Simulation summary

r²SCAN predicts that Na2AgPtO4 (P2/m, no. 10) has an energy separation to the next valence band of the same spin of 0.08 eV.
r²SCAN+U gives NaZnVF6 (P-31c, no. 163) an energy separation to the next valence band of the same spin of 0.00 eV and an absolute energy difference between the majority- and minority-spin VBMs of 2.54 eV.
r²SCAN+U gives Li2MnCrO4 (C2/c, no. 15) an energy separation to the next valence band of the same spin of 0.46 eV.
r²SCAN+U gives Na2SrCoO4 (I-4, no. 82) an energy separation to the next valence band of the same spin of 0.00 eV.
r²SCAN+U predicts that BaWF7 (P2_1/c, no. 14) has an energy separation to the next valence band of the same spin of 0.00 eV and an absolute energy difference between the majority- and minority-spin VBMs of 1.31 eV.
r²SCAN+U+rVV10 predicts that FeSeBr7 (Pc, no. 7) has an energy separation to the next valence band of the same spin of 0.00 eV.
r²SCAN+U gives CaLaFeTiO6 (Pc, no. 7) an energy separation to the next valence band of the same spin of 0.00 eV.
r²SCAN+U+rVV10 predicts that Fr4CoO4 (C2/m, no. 12) has an energy separation to the next valence band of the same spin of 0.32 eV.
r²SCAN predicts that La3CoGaS7 (P6_3, no. 173) has an energy separation to the next valence band of the same spin of 0.00 eV.
r²SCAN+U predicts that ordered Li2Ge0.5Si0.5VO5 (P-4m2, no. 115) has an energy separation to the next valence band of the same spin of 0.00 eV.
r²SCAN+rVV10 gives KNa2CeCl8 (P2/m, no. 10) an energy separation to the next valence band of the same spin of 0.46 eV.
r²SCAN gives Tl2CoNp3O12 (C2/m, no. 12) an energy separation to the next valence band of the same spin of 0.00 eV.
r²SCAN+U predicts that MgNb4VO12 (P1, no. 1) has an energy separation to the next valence band of the same spin of 0.02 eV.
r²SCAN+U+rVV10 predicts that Cs2KMn2Cl7 (I4/mmm, no. 139) has an energy separation to the next valence band of the same spin of 0.00 eV.
r²SCAN predicts that CsKF3 (P2_1/m, no. 11) has an energy separation to the next valence band of the same spin of 0.00 eV and an absolute energy difference between the majority- and minority-spin VBMs of 0.03 eV.
r²SCAN+rVV10 gives RbNiThS3 (Cmcm, no. 63) an energy separation to the next valence band of the same spin of 0.00 eV.